[PBEsol+DMFT] HfTiSSe2Te (Pm): maximum long-time d-shell magnetic moment in the paramagnetic phase = 0.095 μB, maximum equal-time d-shell moment = 1.484 μB, ratio of the quasiparticle effective mass to the band mass = 1.095
[PBEsol+DMFT] CoNi3Cu4 (R3m, rhombohedral): maximum long-time d-shell magnetic moment in the paramagnetic phase = 1.015 μB, maximum equal-time d-shell moment = 1.646 μB, ratio of the quasiparticle effective mass to the band mass = 2.413
[PBEsol+DMFT] BaRu2GeP (I4mm, tetragonal): maximum long-time d-shell magnetic moment in the paramagnetic phase = 0.093 μB, maximum equal-time d-shell moment = 1.439 μB, ratio of the quasiparticle effective mass to the band mass = 1.114
[PBEsol+DMFT] Co3CuSe4S4 (C2/m, monoclinic): maximum long-time d-shell magnetic moment in the paramagnetic phase = 0.160 μB, maximum equal-time d-shell moment = 1.359 μB, ratio of the quasiparticle effective mass to the band mass = 1.168
[PBEsol+DMFT] Ru3Cu2Co2 (C2/m, monoclinic): maximum long-time d-shell magnetic moment in the paramagnetic phase = 0.598 μB, maximum equal-time d-shell moment = 1.588 μB, ratio of the quasiparticle effective mass to the band mass = 1.603
[PBEsol+DMFT] SrNbS3 (Pm-3m): maximum long-time d-shell magnetic moment in the paramagnetic phase = 0.093 μB, maximum equal-time d-shell moment = 1.704 μB, ratio of the quasiparticle effective mass to the band mass = 1.132
[PBEsol+DMFT] C8H5NiS5 (P21): maximum long-time d-shell magnetic moment in the paramagnetic phase = 0.136 μB, maximum equal-time d-shell moment = 0.948 μB, ratio of the quasiparticle effective mass to the band mass = 1.071
[PBEsol+DMFT] Pt5Ni3 (Cmmm, orthorhombic): maximum long-time d-shell magnetic moment in the paramagnetic phase = 0.409 μB, maximum equal-time d-shell moment = 1.064 μB, ratio of the quasiparticle effective mass to the band mass = 1.699